Computed values

rev-vdW-DF2 predicts that Ti(N(CH3)2)2Cl2 adsorbed on N/Ti-terminated TiN(100) has a d_Ti–Cl of the adsorbed species of 2.37 Å.
rev-vdW-DF2 gives Ti(CH3)Cl adsorbed on Al-terminated Al3Ti(110) a d_Ti–Cl of the adsorbed species of 2.35 Å.